DFT results

optB86b-vdW gives tetragonal Fe-Co-Mn-Ni compound Fe₃CoMnNi (space group P4mm) a magnetic moment of 1.79 μB per atom.
HSE06 predicts that tetragonal Ti-Mo-Cu compound Ti₅MoCu₄ (space group P4/mmm) has a magnetic moment of 0.44 μB per atom.